Computed values

r2SCAN predicts that Cd₂S₃SeZn₂ (P3m1) has a mean electron mass of 0.16 electron masses. LDA gives Al₂HfO₆Pb (Imm2) a mean electron mass of 0.98 electron masses. rev-vdW-DF2 gives AlB₂GaN₄ (Pmm2) a mean electron mass of 0.52 electron masses. LDA (VWN) predicts that Ga2AlAs3 (Imm2) has a mean electron mass of 0.03 electron masses.